interstitial H in amorphous In-Ga-Zn oxide (In:Ga:Zn = 3:1:2) (168-atom sample no. 4, Fermi level at the conduction band minimum, against ½H2) was studied in HSE06 (remark: a learned potential made the glass; not checked against measurements), where its E_f at the most stable site (q = +1) equals -1.39 eV and its formation energy of the charge -1 defect at its most stable site, with only hydrides counted in the -1 state equals 0.89 eV.

Within r²SCAN, interstitial H in amorphous Ga-Zn oxide (Ga:Zn = 1:2) (156-atom sample no. 5, Fermi level at the conduction band minimum, against ½H2) (remark: a learned potential made the glass; not checked against measurements) is found to have an E_f at the most stable site (q = +1) of -0.83 eV and a formation energy of the charge -1 defect at its most stable site, with only hydrides counted in the -1 state of -0.10 eV.

Within HSE06 (relaxed in HSE06), oxygen vacancy (V_O) in amorphous indium gallium zinc oxide with In:Ga:Zn = 1:4:1 (model 3 (174 atoms/cell), Fermi level at EC, reservoir ½O₂) (remark: a learned potential made the glass; not checked against measurements) is found to have an E_f at the most stable site (q = +2) of 3.01 eV and an E_f at the most stable site (q = 0) of 2.66 eV.

Within r²SCAN, H_i in a-In-Ga-Zn-O (In:Ga:Zn = 2:3:1) (model 2 (174 atoms/cell), Fermi level at EC, reservoir ½H₂) (remark: a learned potential made the glass; not checked against measurements) is found to have an E_f at the most stable site (q = +1) of -1.62 eV and a formation energy of the charge -1 defect at its most stable site, with only hydrides counted in the -1 state of 0.55 eV.